surface reaction SiH₂I₂* → SiH₂I* + I* on CoSi (100), Co/Si-terminated, carrying 1.9 EtCp per nm² beforehand, 1.56 nm² cell by optB88-vdW//rev-vdW-DF2 (remark: the same calculation in rev-vdW-DF2 missed its lab check on clean surfaces' barriers; the barrier may be too low, as DFT didn't follow the whole path) → reverse Ea relative to isolated adsorbed products 1.40 eV, transition-state energy referenced to the vapor-phase reactant -1.67 eV
reaction N₂H₄* + F* → NH₂NH* + HF* on Ru(0001) precovered with 11.8 F per nm², 1.02 nm² cell by r2SCAN+rVV10//rev-vdW-DF2 (remark: the same calculation in rev-vdW-DF2 missed its lab check on clean surfaces' barriers; an adsorbed state may be short-lived) → reverse Ea relative to isolated adsorbed products 1.26 eV
SiH₂Cl₂* → SiH₂Cl* + Cl* on the Si-terminated tetragonal WSi₂(112) surface with 4.8 CH₃/nm² preadsorbed, 1.24 nm² cell by rev-vdW-DF2 (remark: this method missed its lab check on clean surfaces' barriers; the surface itself rearranges; the layer rearranges into a higher form than its reference, and a lower one may exist; the barrier may be too high, as the path starts above the reactants' lowest state) → reverse Ea relative to isolated adsorbed products 1.16 eV
SiHCl₃* scission to SiHCl₂* + Cl* on Si-terminated PtSi (011) (axis convention b < a < c) precovered by 15.8 Si nm⁻², 1.58 nm² cell by optB88-vdW//rev-vdW-DF2 (remark: the same calculation in rev-vdW-DF2 missed its lab check on clean surfaces' barriers; the surface itself rearranges; the layer rearranges into a lower form than its reference; the layer rearranges into a higher form than its reference, and a lower one may exist; the search may have missed a lower arrangement of the layer; the saddle is mainly another motion than the bond's breaking) → reverse Ea relative to isolated adsorbed products 1.79 eV